First-principles data

HSE predicts that the Ni(Al) defect in ordered In0.25Al0.75P (#215) (alloy with an ordered atomic arrangement) has a distance between Ni and its nearest neighbor P in the 0 charge state of 2.30 Å, an off-centre displacement of the Ni atom at charge 0 of 0.01 Å, a distance between Ni and its nearest neighbor P in the -1 charge state of 2.34 Å, an off-centre displacement of the Ni atom at charge -1 of 0.12 Å, a distance between Ni and its nearest neighbor P in the -2 charge state of 2.33 Å and an off-centre displacement of the Ni atom at charge -2 of 0.01 Å.